Task: estimate the r²SCAN result for RbInH4 (I4_1/a, No. 88).
Answer: In–H nearest-neighbor distance 1.77 angstrom and Rb–H nearest-neighbor distance 2.89 angstrom

Task: estimate the r2SCAN+rVV10 result for TlIBr (I4/mmm, No. 139).
Answer: shortest I–I bond length 2.78 angstrom, I–Br nearest-neighbor distance 3.15 angstrom and Tl–Br nearest-neighbor distance 3.24 angstrom